compound, symmetry, system, method, remark, result
Mg-doped wurtzite ZnO with Mg on 33.3% of cation sites, -, "(0001) film at +3% biaxial strain, one quasi-random Zn32Mg16O48 cell", DFT (PBEsol), not checked against measurements, cell length a 3.342 angstrom; unit-cell parameter c 4.984 angstrom
gaseous C5Me5H, -, name: pentamethylcyclopentadiene, r²SCAN-D4//ωB97X-D3(BJ), -, adiabatic ionization potential 6.76 eV
substitutional Ru at the Ni site 3.8 Å below the Si-terminated NiSi2(111) surface, -, -, BEEF-vdW on rescaled rev-vdW-DF2 geometries, the same calculation in rev-vdW-DF2 missed its lab check on pure metals, Ru-on-Ni substitutional formation energy E_form with chemical potentials from the elemental solids (Ni ferromagnetic) -0.36 eV
tetragonal P42/nmc Hf0.5Zr0.5O2 with Ca substituting 6.25% of the cation sites and charge-compensating vacancies on 3.12% of the O sites, -, "clamped to the polar phase's (001) plane at +2% biaxial strain, in its own lowest orientation, one quasi-random Hf15Zr15Ca2O62 cell", DFT (LDA), "not checked against measurements; the tetragonal cell is distorted, and is tetragonal only on average", shortest pseudocubic lattice parameter 4.984 angstrom; intermediate pseudocubic lattice parameter 5.102 angstrom; pseudocubic long-axis length 5.305 angstrom
"ZrO2 with the monoclinic P21/c structure, Sr acceptors on 3.12% of the cation sublattice, O-site vacancies (1.56%) providing charge compensation", -, "clamped to the polar phase's (001) plane at 0% biaxial strain, in its own lowest orientation, one quasi-random Zr31SrO63 cell", DFT (LDA), not checked against measurements, calculated bandgap energy (counting any defect levels) 3.6 eV
a-In-Zn-O (cation ratio In:Zn = 2:1), -, "O atom (bonded to 3 In and 1 Zn; 3.95 Å from the defect) at interstitial H (charge -1; as a hydroxyl; nearest metals In at 2.3 Å, Zn at 2.3 Å, In at 2.4 Å, In at 2.5 Å and In at 2.9 Å)", DFT (r2SCAN), "not checked against measurements; a learned potential made the glass; it may ionize in a larger cell; metals trap two of the electrons, and in HSE06 such forms are almost never as stable as charge +1; includes a lasting rearrangement of the glass; without the cell's charged background, about 0.2 eV higher per unit of positive charge; with the core hole its sign may differ", "O 1s BE shift (initial state only) vs. mean O BE of the defect-free film -0.21 eV; O 1s BE shift (initial state only, same atom, defective minus pristine) -0.06 eV"
outward diffusion of H at the Al-terminated γ-TiAl(110) surface, -, "indices of the four-atom cell, 1.5 H atoms/nm², from its most stable site 2.15 to 4.3 Å deep to that up to 2.15 Å deep, no tunneling", r²SCAN+rVV10 + harmonic transition-state theory on rescaled rev-vdW-DF2 geometries and vibrations, not checked against measurements; the slab may have a lower magnetic state, rate constant at 200 °C expressed as log₁₀(k/s⁻¹) 11.3; rate constant at 300 °C expressed as log₁₀(k/s⁻¹) 11.7; rate constant at 400 °C expressed as log₁₀(k/s⁻¹) 11.9
"AlN (wurtzite), Zr content 6.25% of cation sites, compensating cation vacancies 2.08% of cation sites", -, "(0001) film at +2% biaxial strain, one quasi-random Al44Zr3N48 cell", r²SCAN+rVV10, the same calculation in HSE06 missed its lab check, calculated bandgap energy (counting any defect levels) 2.9 eV
a Si dangling bond (backed by two Si and one O) near the interface of HfO2/nitrided SiO2 on Si(001), -, "0.4 Å into the Si from interface 1, the upper (001) face of Si against SiO2, total charge 0, reaction: Si• + H2 → Si-H + H", r²SCAN+rVV10, "one path at one site in one model; the released atom ends up bonded, not free; the same calculation in HSE06 missed its lab check", forward activation energy 0.84 eV
Ta substituting for one Ru atom 2.3 Å beneath the stepped Ru(10-15) surface, -, -, r²SCAN+rVV10 on rescaled rev-vdW-DF2 geometries, the same calculation in rev-vdW-DF2 missed its lab check on pure metals, "E_f(Ta_Ru) with respect to solid Ta and Ru -1.24 eV; impurity segregation energy, E(this site) − E(same site type 3.9 Å deep) -0.31 eV"
a free-standing (101) film of 8 cation layers cut from polar orthorhombic (Pca21) Hf0.5Zr0.5O2, -, "polar axis c, Hf and Zr in alternate planes, at -3% biaxial strain, bare, faces named by its polarization as cut", one-shot HSE06 on r²SCAN+rVV10 orbitals and geometries, "not checked against measurements; the film left that phase as it relaxed, and what it became depends on the search; the k-mesh can miss a band edge", ionization energy at the positive polar face 6.88 eV; ionization energy (IE) at the face with negative polarization charge 7.06 eV; electron affinity χ of the positively poled surface 2.20 eV; electron affinity E_vac − EC on the side with negative bound polarization charge 2.38 eV; calculated bandgap energy (counting any surface states) 4.7 eV
the gas-phase dissociative ionization e⁻ + SO2Br2 → SOBr2 + O⁺ + 2 e⁻, -, -, r²SCAN-D4//ωB97X-D3(BJ), not checked against measurements, thermochemical threshold Eth(0 K) 17.72 eV
isolated system of one neutral aluminum atom and one neutral rhenium atom, -, "lowest electronic state found, head-on collision, by centre-of-mass energy", scalar-relativistic LDA, not checked against measurements, classical turning point at 300 eV 0.783 angstrom; classical turning point at 1000 eV 0.554 angstrom; classical turning point at 3000 eV 0.3854 angstrom
hexagonal gallium nitride, -, "F–vacancy complex (F_{N}–V_{Ga}), charge +2, spin 3/2, about Cs symmetry, nucleus: Ga with 4 N at 1.93 to 1.94 Å, 1.93 Å from the atom with the most spin", hybrid DFT (HSE06), a state with opposed spins is lower; the ground state is unsure; the isotropic part lacks core polarization, ⁶⁹Ga A-tensor eigenvalue of least magnitude -35.2 MHz; ⁶⁹Ga principal hyperfine coupling constant (second largest in magnitude) -35.5 MHz; ⁶⁹Ga principal hyperfine coupling constant (largest in magnitude) -36.2 MHz
SiMe3(NEt2) adsorbed on β-Si3N4(0001) with 6.0 F and 6.0 NH per nm², -, "coverage 0.67 per nm², intact", ωB97M-V//r²SCAN+rVV10, not checked against measurements, "energy of adsorption, negative when adsorption is favorable -0.65 eV"
gaseous Rh(PH3), -, name: (phosphine)rhodium, ωB97M-V//ωB97X-D3(BJ), -, Rh 4d contribution to the orbital from which the electron is removed in vertical ionisation 63 %; Rh 5s contribution to the orbital from which the electron is removed in vertical ionisation 22 %; P 3p contribution to the orbital from which the electron is removed in vertical ionisation 12 %; RMS radius of the orbital vacated by vertical ionization 1.5 angstrom
gas-phase reaction InBr3(thf) → InBr3 + THF, -, thf: tetrahydrofuran, ωB97M-V//PBE0-D3(BJ), this method missed its lab check, DH_298 (bond dissociation enthalpy) 105.3 kJ mol⁻¹; ΔG_rxn at 298 K and 1 bar 58 kJ mol⁻¹; ΔG_rxn at 500 K and 1 bar 24 kJ mol⁻¹; ΔG_rxn at 700 K and 1 bar -10 kJ mol⁻¹
H interstitial near the interface between HfO2/SiO2 and Si0.75Ge0.25(001) strained to Si, -, "1.0 Å into the Si0.75Ge0.25 from interface 1, the upper (001) face of Si0.75Ge0.25 against SiO2, bonded to 2 Si at charge +1, bonded to 1 Si at charge -1", hybrid DFT (HSE06), one site in one model, "net magnetic moment (spin only) in charge state 0 1 Bohr magnetons; distance from the H atom to its nearest bonded neighbor, Si, in the 0 charge state 1.545 angstrom; IAO partial charge on H (charge state 0) -0.18 e; largest Hirshfeld atomic magnetic moment, on Si, in charge state 0 0.31 Bohr magnetons"
the aqueous cleavage of the Si-Si bond of SiH(GeH3)(SiH3)-SiH3 (a cluster model of SiGe) by OH⁻, -, "3 further explicit waters, etchant at 1 mol/L, associative path", ωB97M-V/SMD//B3LYP-D4, this method missed its lab check, contribution of the gas-phase electronic energy to Δ‡G at T = 25 °C -80.7 kJ mol⁻¹; continuum solvation contribution to ΔG‡ at 25 °C 77.2 kJ mol⁻¹; ΔZPE‡ at 25 °C 11.1 kJ mol⁻¹; thermal enthalpy correction to ΔG‡ (excluding ZPE) at 25 °C -0.5 kJ mol⁻¹; −TΔS contribution to ΔG‡ at 25 °C 53.9 kJ mol⁻¹
a-Ta2O5 between two TiN(001) contacts (5.2 extra O/nm²), -, Ta atom (bonded to 5 O at 1.83 to 2.18 Å; 3.3 Å into the amorphous Ta2O5 from the electrode's outer plane) in a stack, PBEsol ΔSCF on r²SCAN geometries, "atoms' shifts narrowly missed their lab check; one small model of the interface; a final state screened by an electron from the metal, up to 1 eV under the poorly screened one; the shift's zero is unsure by a few tenths of an eV", Ta 4f XPS chemical shift referenced to the average binding energy of amorphous Ta2O5 sites 3 to 5.5 Å from the metal -0.15 eV; initial-state component of the Ta 4f BE shift (vs. mean BE 3–5.5 Å from the metal in a-Ta2O5) 0.06 eV; electronic relaxation contribution to the Ta 4f BE shift vs. the average over tantalum atoms 3 to 5.5 Å from the metal in amorphous Ta2O5 -0.21 eV
"bare, unpassivated (0001) surface of the α polymorph of Al2O3", -, "In atom (in CH3In; bonded to C, and to 3 O of the surface) of reacted InMe3 (split into CH3In (on O) and 2 × CH3 (on Al)), coverage 0.73 per nm²", r²SCAN ΔSCF on r²SCAN+rVV10 geometries, not checked against measurements; other products may be lower, indium 3d5/2 core-electron binding energy relative to that of In bonded to 3 C in an isolated In(CH₃)₃ molecule -0.20 eV; initial-state part of the In 3d5/2 shift (relative to In bonded to 3 C in gaseous InMe3) 0.79 eV; final-state (screening) part of the In 3d5/2 shift (relative to In bonded to 3 C in gaseous InMe3) -0.99 eV
monoclinic HfO2, P21/c, "Zr on Hf's site next to a vacancy of O, on the O site with 4 Hf neighbours at a mean 2.20 Å, net spin 0 μB at charge 0 and 1 μB at charge -1", DFT (r2SCAN), such energies were too low in their lab check, vertical electron photoionization energy of the defect in charge state -1 1.02 eV
gas-phase dissociative electron attachment e⁻ + Ti(NMe2)2(OH) → Ti(NMe2)2⁻ + OH, -, -, ωB97M-V//ωB97X-D3(BJ), not checked against measurements, thermochemical threshold Eth(0 K) 4.88 eV
Ruddlesden-Popper Sr4Ti3O10, -, "(001) film at -3% biaxial strain, space group Cmce", DFT (PBEsol), not checked against measurements; the Ruddlesden-Popper cell can't hold tilts that may lower it, total-energy difference (strained minus stress-free cell) 359.6 meV per formula unit; in-plane stress (σxx + σyy)/2 (tensile positive) -8.9 GPa
isolated Ru adatom on Cu(100) with 0.25 ML of Ru substituted into the surface layer, -, -, transition-state theory on r²SCAN+rVV10 with PBEsol's prefactor, not checked against measurements; the slab's magnetism may be an artefact; the added element's arrangement is assumed, "surface-diffusion hop rate per path, lowest-barrier direction, 25 °C 0.00034 s⁻¹; surface-diffusion hop rate per path, lowest-barrier direction, 100 °C 0.60 s⁻¹; surface-diffusion hop rate per path, lowest-barrier direction, 250 °C 3000 s⁻¹; surface-diffusion hop rate per path, lowest-barrier direction, 400 °C 340000 s⁻¹"
"4H-SiC(0001), with one H on each top Si atom", -, "reaction Si-H* + aniline → Si-NHPh* + H2, 0.98 nm² cell, gas at 10 Pa", transition-state theory on HSE06-D3(BJ)//r²SCAN+rVV10, r2SCAN+rVV10 missed its lab check on sticking probabilities; on the hexagonally stacked one of this polytype's two terraces, "Arrhenius activation energy at 250 °C, relative to the adsorbed state 1.85 eV; log10 of the forward rate constant from the adsorbed state (s⁻¹) at 250 °C -6.6; log kb (base 10, backward reaction, s⁻¹) at 250 °C -8.6; log10 of the reaction probability at 250 °C -18.4"
isolated system of one neutral potassium atom and one neutral palladium atom, -, "lowest electronic state found, relative to the separate atoms", scalar-relativistic LDA, not checked against measurements, two-body interaction energy at 2 Å separation -1.124 eV; two-body interaction energy at 2.2 Å separation -1.691 eV
Ir(OAc) + OAc dissociation channel of the isolated Ir(OAc)2 molecule, -, -, ωB97M-V//ωB97X-D3(BJ), not checked against measurements; a ground state's spin is unsure, bond dissociation energy (BDE) at 0 K 5.12 eV
"amorphous mixed oxide of indium, gallium and zinc in the atomic proportions 1:3:6", -, "Zn atom (bonded to 4 O; 3.50 Å from the defect) at an O vacancy (charge 0; the missing O was bonded to 1 In, 1 Ga and 1 Zn; nearest metals Ga at 1.7 Å, In at 1.8 Å, Zn at 2.5 Å, Zn at 3.3 Å and Zn at 3.5 Å)", DFT (r2SCAN), not checked against measurements; a learned potential made the glass; with the core hole its sign may differ, "Zn 1s BE shift (initial state only) vs. mean Zn BE of the defect-free film -0.02 eV; Zn 1s BE shift (initial state only, same atom, defective minus pristine) 0.06 eV"
anatase (titanium dioxide), -, "N interstitial defect, with the pure elements as reservoirs", r²SCAN with HSE06 band edges, a lower state may be missing; not checked against measurements, defect formation energy E^f for a mid-gap Fermi level 2.79 eV; ground-state defect charge for EF − EV = Eg/2 3 e
outdiffusion of atomic nitrogen at the aluminum/scandium-terminated Al3Sc(111) surface, -, "the most weakly bound atom of an adsorbed layer of 4.6 N atoms/nm² (4 per cell), with the others left on the surface, from its most stable site up to 2.15 Å deep to that on the surface", rev-vdW-DF2 + harmonic transition-state theory, not checked against measurements, rate constant at 200 °C expressed as log₁₀(k/s⁻¹) 5.4; rate constant at 300 °C expressed as log₁₀(k/s⁻¹) 6.7; rate constant at 400 °C expressed as log₁₀(k/s⁻¹) 7.7
I2 adsorbed on Si-terminated tetragonal WSi2(112), -, -, detailed balance with unit sticking on optB88-vdW//rev-vdW-DF2, "the same calculation in rev-vdW-DF2 missed its lab check on binding energies; some starts fell apart, so it may be short-lived", lg(k_des/s⁻¹) at T = 200 °C 2.5; lg(k_des/s⁻¹) at T = 300 °C 4.7; lg(k_des/s⁻¹) at T = 400 °C 6.2